Computed values

[DFT-r2SCAN] cubic Ba4ZnNb3O12 (barium zinc niobium oxide) [Im-3m, #229]: O 2p electron count per atom (filled states) = 5.0, O 2p-band center vs. EF (occupied states) = -5.15 eV
[DFT-r2SCAN] tetragonal HfCoBN [P4/nmm, #129]: mean atoms-in-molecules (AIM) basin volume for Hf = 11.1 Å^3, mean atoms-in-molecules (AIM) basin volume for Co = 10.2 Å^3, mean atoms-in-molecules (AIM) basin volume for B = 6.1 Å^3, mean atoms-in-molecules (AIM) basin volume for N = 12.1 Å^3
[DFT-HSE06] orthorhombic Rb2PtP2 (rubidium platinum phosphide) [Cmcm, #63]: theoretical band-gap energy = 1.42 eV
[DFT-r2SCAN] Sr2MgCu4Ge3 [P-4m2]: modulus of rigidity = 38.0 GPa, elastic modulus = 97.1 GPa, lateral contraction ratio ν = 0.28, ρ_calc = 5.91 g/cm³, bulk modulus B = 73.2 GPa, universal elastic anisotropy (AU) = 0.30
[DFT-r2SCAN] tetragonal V-Ga compound V5Ga4 [I4/mmm, #139]: saturation magnetization = 0.086 T, spin polarisation at the Fermi level = 50 %
[DFT-r2SCAN] orthorhombic La-Sc-In compound La3ScIn2 [Ibam, #72]: ħω_p = 2.02 eV, rms band velocity at the Fermi level = 2.98 ×10⁵ m/s, electrical resistivity times electron MFP = 39.7 ×10⁻¹⁶ Ω m², ωp,min = 1.45 eV, largest principal value of ωp = 2.34 eV, ρ0λ along the best axis = 29.9 ×10⁻¹⁶ Ω m²
[r2SCAN+U] trigonal Ba3MnHf2O9 (barium manganese hafnium oxide) [P-3m1, #164]: energy above the ground-state hull = 33 meV/atom, ρ_calc = 7.90 g/cm³, ΔEf with SOC = -3.316 eV atom⁻¹
[DFT-r2SCAN] PuZnPN [R-3m]: average volume per atom = 16.5 Å³/atom
[r2SCAN+rVV10 shifted to the HSE06 gap] monoclinic KNaGe2Cl6 [C2/c, #15]: long-wavelength index of refraction = 1.77, optical dielectric constant = 3.13, real part of the complex refractive index at 589 nm = 1.81, long-wavelength birefringence = 0.028, birefringence (λ = 589 nm) = 0.033, Abbe value = 25
[r2SCAN+rVV10] Cs2PuO2Cl4 [C2/m]: electron effective mass m* = 16.00 m0
[r2SCAN+rVV10] orthorhombic BSCl [Pnma, #62]: in-plane conduction-band effective mass = 0.28 m0, electron effective mass mn* (density of states) = 1.5 m0, effective density of states for electrons at T = 300 K = 4.5e+19 per cm³, energy separation to the next conduction band = 0.00 eV, hole eff. mass = 1.1 m0, in-plane effective mass of holes = 0.77 m0
[DFT-r2SCAN] Mn6GeSi [P4/mmm]: resistivity–mean free path product along the worst axis = 19.5 ×10⁻¹⁶ Ω m², transport spin polarization Pt = -50 %
[DFT-r2SCAN] trigonal AcAlTeO6 [P-31c, #163]: principal component of the electric field gradient at the tellurium site = 1.41 ×10²¹ V/m², tellurium electric field gradient (EFG) asymmetry parameter = 0.00, principal component of the electric field gradient at the oxygen site = 9.89 ×10²¹ V/m², oxygen electric field gradient (EFG) asymmetry parameter = 0.27, absolute value of the nuclear quadrupole coupling constant of oxygen = 6.12 MHz, highest nuclear quadrupole resonance frequency of oxygen = 1.81 MHz
[DFT-r2SCAN] monoclinic Ca-Ir-Ga compound Ca2IrGa6 [C2/m, #12]: Ir 5d electron count per atom (filled states) = 8.1, Ir 5d-band center vs. EF (occupied states) = -2.76 eV, Ga 4s electron count per atom (filled states) = 1.2, Ga 4s-band center vs. EF (occupied states) = -6.30 eV, Ga 4p electron count per atom (filled states) = 2.3, Ga 4p-band center vs. EF (occupied states) = -3.36 eV
[DFT-r2SCAN] tetragonal Y-Sc-Au compound YScAu4 [P4/mmm, #123]: ħω_p (intraband, unscreened) = 4.45 eV, lowest bare plasma energy over all polarisations = 4.21 eV, energy of the lowest plasmon mode = 10.90 eV, solar-weighted absorptance of an optically thick sample = 49 %, VLT (10 nm film) = 24 %, hyperbolic window width = 0.00 eV
[DFT-HSE06] CaAg6Cl8 [P-3]: theoretical Eg (direct) = 3.43 eV, theoretical band gap with SOC = 3.12 eV
[DFT-r2SCAN] orthorhombic La-Zn-Sn compound La3Zn3Sn2 [Cmcm, #63]: colour parameter L* = 74, CIELAB a* = -1, b* = 3, colour coordinate C* (CIELAB) = 3
[DFT-r2SCAN] tetragonal Zr-Co-Al compound ZrCoAl5 [P4/mmm, #123]: resistivity–mean free path product along the worst axis = 24.9 ×10⁻¹⁶ Ω m²
[DFT-r2SCAN] orthorhombic BiIn2IrO8 (bismuth indium iridium oxide) [Cmmm, #65]: modulus of rigidity = 72.8 GPa, elastic modulus = 192 GPa, lateral contraction ratio ν = 0.31, ρ_calc = 8.28 g/cm³, bulk modulus B = 165 GPa, universal elastic anisotropy (AU) = 2.5
[r2SCAN+U+rVV10] monoclinic CrF5 (chromium fluoride) [C2/c, #15]: average spin moment ms per Cr site including the moments it induces = 1 Bohr magnetons
[r2SCAN+rVV10] trigonal NaBaLaBr6 (sodium barium lanthanum bromide) [P-31c, #163]: principal component of the electric field gradient at the bromine site = 6.45 ×10²¹ V/m², bromine electric field gradient (EFG) asymmetry parameter = 0.89, absolute value of the nuclear quadrupole coupling constant of bromine = 48.2 MHz, highest nuclear quadrupole resonance frequency of bromine = 27.1 MHz
[r2SCAN+rVV10] monoclinic Tl3TmBi2Te6 (thallium thulium bismuth telluride) [C2/m, #12]: hole effective mass at 2° from the c* axis = 0.38 m0, hole mass 2° off the a-axis = 0.80 m0, hole effective mass along b = 0.93 m0
[DFT-r2SCAN] LaY2Zn4Si4 [Immm]: interband ε2 at 3 eV = 18, interband ε2 at 5 eV = 9.0
[r2SCAN+rVV10] RbCuSe4 [P212121]: hole effective mass along a = 2.5 m0, hole effective mass along b = 2.8 m0, hole effective mass along c = 3.0 m0
[r2SCAN+rVV10] PaGeSe3 [Pmc21]: nearest-neighbour Ge–Se distance = 2.50 Å, nearest-neighbour Pa–Se distance = 2.87 Å
[DFT-r2SCAN] hexagonal Sc-Hf-Au-Ga compound ScHfAu2Ga2 [P-6m2, #187]: Sc 3d electron count per atom (filled states) = 1.9, Sc 3d-band center vs. EF (occupied states) = -1.99 eV, Hf 5d electron count per atom (filled states) = 3.0, Hf 5d-band center vs. EF (occupied states) = -2.56 eV, Au 5d electron count per atom (filled states) = 9.5, Au 5d-band center vs. EF (occupied states) = -5.44 eV
[DFT-r2SCAN] cubic Mg-Zr-Ir compound MgZrIr2 [Fm-3m, #225]: interband ε2 at 0.5 eV = 87, interband ε2 at 0.75 eV = 76, interband ε2 at 1 eV = 65, interband ε2 at 1.25 eV = 54, interband ε2 at 1.5 eV = 36, interband ε2 at 2 eV = 11
[r2SCAN+rVV10] monoclinic MnN2O2 [P2_1/m, #11]: K/G = 1.50, compressional wave velocity = 4.51 km/s, shear wave velocity = 2.68 km/s, Debye sound velocity vD = 2.96 km/s, T_Debye = 354 K, minimum lattice thermal conductivity = 0.88 W/(m K)
[DFT-r2SCAN] Gd2SiO5 [C2/c]: maximum spin moment within an atomic sphere = 6.85 Bohr magnetons, total energy of the lowest non-AM ordering minus that of the lowest AM ordering = -0.9 meV per magnetic atom
[DFT-r2SCAN] tetragonal BaSrTi2N4 (barium strontium titanium nitride) [P4mm, #99]: bulk modulus K = 118 GPa
[DFT-r2SCAN] tetragonal LaCoSi3 (lanthanum cobalt silicide) [I4mm, #107]: modulus of rigidity = 75.4 GPa, elastic modulus = 187 GPa, lateral contraction ratio ν = 0.24, ρ_calc = 5.60 g/cm³, bulk modulus B = 120 GPa, universal elastic anisotropy (AU) = 0.01
[r2SCAN+rVV10] rhombohedral In4Br7 (indium bromide) [R-3m, #166]: nearest-neighbour In–Br distance = 2.50 Å